r2SCAN with HSE06 band edges run on orthorhombic Nb2O14S3 in Pna21, W-on-Nb substitution (W_Nb), site at 0.06 0.12 0, multiplicity 4, Wyckoff letter a finished: zero phonon line (hole capture at charge 0) = 3.06 eV, relaxation energy (hole capture at charge 0) = 1.09 eV, mean phonon energy (hole capture at charge 0) = 101 meV, lower bound on the Huang Rhys factor (hole capture at charge 0) = 10.8, classical barrier to nonradiative capture (hole capture at charge 0) = 0.89 eV, emission peak if radiative (hole capture at charge 0) = 1.97 eV